First-principles data

Task: estimate the DFT-PBEsol result for the (100) CsNa2H3 surface [No. 71] (8.2 Å thick film).
Answer: theoretical band gap 3.02 eV

Task: estimate the MACE-MPA-0 (machine-learned potential) result for YScIr [P-62m] (remark: without LO-TO splitting).
Answer: highest zone-center phonon frequency 248 cm⁻¹

Task: estimate the DFT (r2SCAN) result for Cd replacing Ag (site 3 of 4) in Ag4Zn8Ga [No. 25] (doped with 25% cadmium).
Answer: density of states within about 0.4 eV of the Fermi level 0.256 states/eV per atom

Q: What does DFT (r2SCAN) give for Sc2In3GaN6 [No. 12]?
A: The volume is 11.7 Å³ per atom.

Task: estimate the DFT-PBEsol result for TaNb3Cr4B8 [Cm].
Answer: density of states within about 0.4 eV of the Fermi level 0.536 states/eV per atom and energy of mixing from NbCrB2 and TaCrB2 in the Amm2 structure -0.419 meV/atom

Task: estimate the PET-OMat-S (machine-learned potential) result for Al replacing B in SrInB2O6 [No. 148] (1-in-8 replacement).
Answer: substitution energy -0.06 eV

Q: What does DFT-PBEsol give for a neutral Cr-site vacancy in Ba3NbCr2O9 [No. 164] (supercell of 30 atoms)?
A: The density of states within about 0.4 eV of the Fermi level is 0.425 states/eV per atom, the spin polarisation near the Fermi level is -11.83 %, the net spin moment of the cell is 0.250 μB and the largest spin moment on one atom is 1.508 μB.

Task: estimate the DFT-PBEsol result for a neutral Zn-site vacancy in BaRh2Zn [No. 160] (supercell of 32 atoms).
Answer: density of states within about 0.4 eV of the Fermi level 0.910 states/eV per atom

Q: What does hybrid DFT (HSE06) give for the (11-20) Ni3Si4 surface [No. 166] (3.6 Å thick film) (remark: doubtful)?
A: The density of states within about 0.2 eV of the Fermi level is 0.254 states/eV per atom.

Task: estimate the hybrid DFT (HSE06) result for the (110) InGa4Al surface [No. 12] (11.8 Å thick film) (remark: doubtful: it includes the strain energy of another functional's geometry).
Answer: surface energy 0.51 J/m²

Q: What does CHGNet 0.3.0 (machine-learned potential) give for the (110) copper(III) oxide surface [No. 43] (11.2 Å thick film)?
A: The surface energy is 0.79 J/m².

Q: What does r2SCAN+SOC give for Sb substituting for Si (next to 8 Mo and 2 P) in Mo10Si5P [I422] (1 in 15)?
A: The density of states within about 0.4 eV of the Fermi level is 0.679 states/eV per atom.